Calculated properties

## bare (110)-oriented Mo, band of the antisymmetric stretch of H bonded to B and Mo (mixed with the symmetric stretch of H bonded to B and Mo; one mode per cell) at the reacting site after the step BH3 → BH2* + H*, A_cell = 1.1 nm²
PBEsol results
remark: such values missed their lab check in r2SCAN+rVV10; the product may have lower forms
harmonic vibrational frequency: 1048 1/cm

## α-stannous oxide [P4/nmm], N_O–V_O, charge -1, atom: Sn with 1 N at 2.15 Å and 2 O at 2.27 to 2.32 Å, 2.2 Å from the defect
r²SCAN ΔSCF results
remark: such values missed their lab check, which had only other elements
Sn 3d BE shift vs. pristine crystal: -0.83 eV
Sn 3d BE shift due to initial-state effects, relative to the perfect lattice: -0.35 eV
core-hole screening component of the tin 3d XPS chemical shift vs. the defect-free crystal: -0.48 eV

## LiNbO3-type lithium tantalate, Nb_Ta center, chemical potentials referenced to the elemental phases
rev-vdW-DF2 with HSE06 band edges results
remark: not checked against measurements
midgap formation energy: 0.70 eV
thermodynamically stable charge state at EF = E_VBM + Eg/2: 0.00 e

## breaking of the Ga-Sb bond in a cluster model of GaSb, Ga(OH)2(H2O)-SbH2, on reaction with H3PO4 in the aqueous phase, with 3 extra explicit water molecules and 1 M etchant, route where the new group first attaches to the metal
ωB97M-V/C-PCM//B3LYP-D4 results
remark: this method missed its lab check; in ωB97M-V/SMD it lies below a neighboring minimum, so is no barrier from that side; the vibrations don't confirm a saddle; includes the metal's uptake of water; the metal may hold too few waters
ΔG(TS3, Ga–Sb cleavage) vs. separated reactants at 25 °C: 10.4 kJ mol⁻¹

## wurtzite GaN [P63mc], Be on Ga's site next to Be on Ga's site, in its lowest form at each charge
DD-r²SCAN results
remark: not checked against measurements
minimum principal component of the elastic dipole tensor, charge state -1, Fermi level at the valence band maximum (positive for expansion): -16.0 eV
intermediate principal double-force moment of the defect (elastic dipole, positive = expansive), charge -1, Fermi level at the top of the valence band: -15.6 eV
highest elastic dipole principal value for the defect with charge -1, Fermi level at the top of the valence band (expansion positive): -7.0 eV

## chlorinated rutile TiO2(110), with 2.6 terminal Cl and 2.6 bridging Cl per nm², O atom (bonded to C, and to Ti of the surface) of intact adsorbed HCOOH, adsorbed at a surface density of 0.87 × 10¹⁴ per cm²
HSE06 ΔSCF on r²SCAN+rVV10 geometries results
remark: not checked against measurements
O 1s BE shift (reference: O attached to C in HCOOH vapor): -0.06 eV

## rutile-phase TiO2 containing 1 In and 1 V in place of Ti atoms per 16 formula units, lowest-energy configuration found, relaxed to zero stress, space group Cm, parent rutile axes with a ≤ b
LDA results
remark: not checked against measurements; undoped rutile TiO2 comes out much too soft; includes local shifts around the defects
mean Ti polar displacement along the a axis: 0.009 Å
average polar displacement of Ti along b: 0.009 Å
polar displacement parallel to c averaged over titanium sites: 0.047 Å

## amorphous SiO2 film on amorphous InGaZnO4, added O atom (bonded to 1 O at 1.45 Å, 1 Ga at 1.87 Å and 1 Zn at 2.00 Å; 1.7 Å into the amorphous InGaZnO4 from the interface) at interstitial O (charge 0; 1.7 Å into the amorphous InGaZnO4 from the interface) in a stack
HSE06 results
remark: one small model of the interface
oxygen partial atomic charge (IAO scheme, ground state): -0.55 e

## gas-phase ion-pair formation e⁻ + Ni(MeCp)H → Ni(MeCp)⁺ + H⁻ + e⁻
CCSD(T)//ωB97X-D3(BJ) results
remark: not checked against measurements; a ground state's spin is unsure
0 K thermochemical limit for the reaction: 8.83 eV

## gaseous In(OAc)2, name: bis(acetato)indium
G0W0@ωB97X-D3(BJ)//ωB97X-D3(BJ) results
remark: not checked against measurements
binding energy of occupied level 13, counted from the highest, with levels of like energy grouped: 16.1 eV
binding energy of occupied level 14, counted from the highest, with levels of like energy grouped: 16.4 eV
binding energy of occupied level 15, counted from the highest, with levels of like energy grouped: 18.3 eV
binding energy of occupied level 16, counted from the highest, with levels of like energy grouped: 18.6 eV
binding energy of occupied level 17, counted from the highest, with levels of like energy grouped: 24.2 eV
binding energy of occupied level 18, counted from the highest, with levels of like energy grouped: 24.7 eV

## aqueous-phase reaction Si(CF3)(OH)2-OSiH3 + H3PO4 breaking the Si-O bond (cluster model of a low-k film or silane monolayer), plus 3 explicit H2O, etchant conc. 1 M, proceeding associatively on a path other than the lowest found
ωB97M-V/SMD//B3LYP-D4 results
remark: this method missed its lab check
maximum Gibbs energy rise from the reactants or any minimum to a later transition state at 25 °C: 48.4 kJ mol⁻¹

## reaction Ni(tmeda)Cl2* → Ni(tmeda)Cl* + Cl* on Al/Ni-terminated NiAl(110) precovered with 6.1 Cl per nm², 1.64 nm² cell, tmeda: tetramethylethylenediamine
r²SCAN+rVV10//rev-vdW-DF2 results
remark: the same calculation in rev-vdW-DF2 missed its lab check on clean surfaces' barriers; the barrier may be too high, as the path starts above the reactants' lowest state; the layer rearranges into a higher form than its reference, and a lower one may exist; the search may have missed a lower arrangement of the layer; any barrier to entering the layer is left out; no saddle was found on the path; may be bound too weakly, as this method favours another spin
top of the proposed energy profile, with the gas-phase reactant as the zero of energy: -0.97 eV

## gallium(III) arsenide (GaAs) [F-43m], Ga substituting for As at the As-core Lomer edge dislocation, Burgers vector 1/2⟨110⟩, line along ⟨110⟩, glide plane (001), core structure: 5/7 ring, one defect per 16.0 Å of line
r2SCAN results
remark: not checked against measurements; the crystal between the cell's cores is strongly sheared
+1/0 charge-state transition energy in the bulk crystal, away from the dislocation, referenced to the bulk valence band edge: 0.05 eV
0/-1 charge-state transition energy in the bulk crystal, away from the dislocation, referenced to the bulk valence band edge: 0.21 eV
-1/-2 charge-state transition energy in the bulk crystal, away from the dislocation, referenced to the bulk valence band edge: 0.52 eV

## Ta on 1L 1T-ZrS2 (one adsorbed atom)
r²SCAN+rVV10 results
remark: this method missed its lab check on barriers; may depend on the cell and k-mesh
Ea for hopping along the fast-diffusion direction: 1.111 eV

## monoclinic ZrO2 [P21/c], C on O's site next to Ge on Zr's site, charge +2, at a 3-fold site of O, C1 symmetry, local vibrational mode: the 2nd highest of 2
r2SCAN results
remark: its lab check passed, but had no case like this
change in harmonic wavenumber when the defect's carbon-12 atom is replaced by carbon-13: -32.8 1/cm
harmonic wavenumber shift Δν for ¹⁸O-for-¹⁶O substitution at one oxygen atom 1.29 Å from the defect's carbon: -21.1 1/cm

## Ru(10-10) (clean surface), ordered monolayer of the thiol C12H26S (R-SH → RS* + ½ H2, R = dodecyl), 1-molecule cell, 4.36 molecules/nm²
rev-vdW-DF2 results
tail gauche bond count: 0 per cell
average number of bonds to the surface: 2 per molecule
average adsorbate–substrate bond length d(S–Ru): 2.35 Å